Calculated properties

[r²SCAN] scandium palladium silicide (Sc6PdSi2) (P-62m): saturation magnetization = 0.20 T, spin polarization of the density of states at the Fermi level = 77 %